At the HSE06 level, the Zr-Zr pair (Zr<sub>Al</sub>–Zr<sub>Al</sub>) in AlN (charge +1, spin 1/2, about Cs symmetry, nucleus: Al with 4 N at 1.88 to 1.89 Å, 5.33 Å from the atom with the most spin) (remark: the isotropic part lacks core polarization) shows a principal ²⁷Al hyperfine value (smallest in size) of 10.8 MHz, a principal ²⁷Al hyperfine value (middle in size) of 10.9 MHz and a principal ²⁷Al hyperfine value (largest in size) of 12.7 MHz.